Calculated properties

When Hf6O (No. 163) is calculated with r²SCAN, the mean density of states in a window of roughly ±0.4 eV centred on EF is 0.507 states/eV per atom.

We ran GGA-PBEsol on ScInN2 (C2/m) (-2.25% biaxial strain in the (001) plane) (remark: without LO-TO splitting) and found that its highest Γ-point phonon frequency is 609 cm-1.

We ran PET-OMat-S (machine-learned potential) on NbTiHfN3 (No. 107) (+1.5% biaxial strain in the (110) plane) and found that its cell volume per atom is 11.2 A^3/atom.

We ran SevenNet-l3i5 (machine-learned potential) on LiAlSn2O6 (R3) and found that its bulk modulus B0 is 143 GPa.